compound, space group, system, functional, result
K2Hf4Ta2N9, C2/m, -, r2SCAN+rVV10, density ρ 8.83 g/cc; cohesion energy 6.74 eV per atom; D(EF) 0.262 per eV per atom
Sc2Hf2Hg2InB8, #156, -, r2SCAN meta-GGA, total magnetic moment per atom 0.00 μB per atom
Zn9In14Te6Se24, #5, -, r2SCAN+rVV10, average volume per atom 28.4 Å³/atom
YTeCl, Pnma, -, r2SCAN meta-GGA, B0 39 GPa
MgAl2SiP4(010) surface, #31, against: water, "band alignment (HSE06, as a correction to r2SCAN+rVV10)", minimum HSE06 band-edge margin of the lowest-energy surface for straddling the water redox potentials at neutral pH 0.47 eV
Nb2Si, #180, -, DFT (PBEsol), shear modulus 118 GPa; Young's modulus E 297 GPa
SrTe2O7, Imma, -, HSE06 hybrid DFT, computed band-gap energy 2.78 eV
Cs6K2Zr4Ti12O35Te, #1, -, r2SCAN meta-GGA, total magnetic moment per atom 0.00 μB per atom
Cs2La2GeS2, R-3m, -, optB86b-vdW, total magnetic moment per atom 0.00 μB per atom
SrRh2O4, #62, -, HSE06 hybrid DFT, computed direct gap Eg^dir 2.48 eV; computed band gap with SOC 2.49 eV
PtTe4, C2/m, -, r2SCAN+rVV10, density ρ 8.80 g/cc; energy above the convex hull of competing phases 94 meV/atom; cohesion energy 3.39 eV per atom; D(EF) 0.53 per eV per atom
KBeAlTe3, C2/c, Li on Be's site, "r2SCAN+rVV10, against HSE06's band edges", dopant acceptor level above the VBM 0.45 eV; distance of the deepest charge transition level from the closer band edge 0.45 eV
Nb2BC, #63, -, DFT (PBEsol), total magnetic moment per atom 0.00 μB per atom
KGdCu8Mg2Si4Te4Se12, Pm, -, r2SCAN meta-GGA, formation enthalpy -0.57 eV per atom
La2Pd2O7, #227, -, HSE06 hybrid DFT, computed band-gap energy 2.04 eV
Ga3IO8, #3, -, G₀W₀@r2SCAN (with r2SCAN's spin-orbit coupling added), computed minimum direct band gap (G0W0+SOC) 2.56 eV; computed offset of the smallest direct gap above the band gap in G0W0 with SOC 0.00 eV
Mg10AlSi8AsP20, #82, -, r2SCAN meta-GGA, formation enthalpy -0.50 eV per atom
RbNaCa2Re2O10, P4/nmm, -, r2SCAN meta-GGA, total magnetic moment per atom 0.00 μB per atom
lutetium tritelluride, #2, -, r2SCAN+D4, density ρ 6.79 g/cc; D(EF) 0.173 per eV per atom
Ca5TeSe3S, #160, -, HSE06+D3, computed band-gap energy 2.01 eV
ScAl2Ge2, #164, -, r2SCAN meta-GGA, formation enthalpy -0.38 eV per atom
Ge2V2O7, C2/c, -, r2SCAN+U, formation enthalpy -2.13 eV per atom
thallium(I) sulfide, #227, -, r2SCAN+rVV10, shear modulus 9 GPa; Young's modulus E 23 GPa
ZnAlSe2, #164, -, r2SCAN+rVV10, formation enthalpy -0.76 eV per atom
YICl2, #63, -, r2SCAN+rVV10, total magnetic moment per atom 0.00 μB per atom
LiPdIn2, Fm-3m, -, r2SCAN+rVV10, total magnetic moment per atom 0.00 μB per atom
Ac4PoTe5, Pmc21, -, r2SCANh, computed direct gap Eg^dir 1.12 eV; computed band gap with SOC 0.81 eV; density ρ 7.58 g/cc; energy above the convex hull of competing phases -4 meV/atom
BaAl2Te4, #125, -, HSE06 hybrid DFT, computed direct gap Eg^dir 2.26 eV; computed band gap with SOC 2.00 eV
KMn4Se8, #166, -, r2SCAN meta-GGA, total magnetic moment per atom 1.00 μB per atom
VNi, #123, -, r2SCAN meta-GGA, average volume per atom 11.6 Å³/atom
Cs2BeI4, #62, -, r2SCAN+rVV10, total magnetic moment per atom 0.00 μB per atom
Bi(SO3)F, P21/m, -, r2SCAN+rVV10, density ρ 5.21 g/cc; energy above the convex hull of competing phases 125 meV/atom; cohesion energy 4.09 eV per atom